Computed values

When Ni₂HfSb (P6₃/mmc) is calculated with DFT (r2SCAN), the r2SCAN work of adhesion Wad to α-Al₂O₃(0001) is 1.17 J m-2, the specific interfacial energy with the (0001) face of α-alumina calculated using r2SCAN is 2.42 J m-2 and the r2SCAN ratio of work of adhesion on sapphire(0001) to work of cohesion is 0.34.

When NbGe (P2₁3) is calculated with DFT (r2SCAN), the r2SCAN work of adhesion Wad to α-Al₂O₃(0001) is 1.13 J m-2.